DFT results

Calculations on Sc2MgRh2 (Immm) with r2SCAN yield an unscreened intraband plasma energy of 4.29 eV, a lowest unscreened intraband plasma energy over electric-field directions of 3.82 eV, a first (lowest) plasmon energy of 10.04 eV, a solar absorptivity of the opaque material of 44 %, a VLT (10 nm film) of 26 % and a spectral extent of optical hyperbolicity of 0.00 eV. Calculations on Na3AuO (Pm-3m) with r2SCAN yield a first-neighbor distance r(Na–O) of 2.27 angstrom and a first-neighbor distance r(Na–Au) of 3.21 angstrom. With r2SCAN, we obtain for AgScSnSe3 (Cmcm) a rigidity modulus of 20.8 GPa, a Young's modulus of 53.2 GPa, a Poisson coefficient of 0.28, a density of 5.60 g cm⁻³, a bulk modulus B of 34.0 GPa and an AU of 1.6. Calculations on Ba2Rh3IrSn4 (P-4m2) with r2SCAN yield a ratio of absorption cross-section to particle volume for a small sphere suspended in water at wavelengths of 400 to 700 nm of 26 μm²/μm³ and a ratio of absorption cross-section to particle volume for a small sphere suspended in water at wavelengths of 700 to 1350 nm of 6.4 μm²/μm³.